Calculated properties

According to PBEsol, Cd₂Mg₃ZnS₆ (#1) has a formation energy from the elements of -1.06 eV atom⁻¹.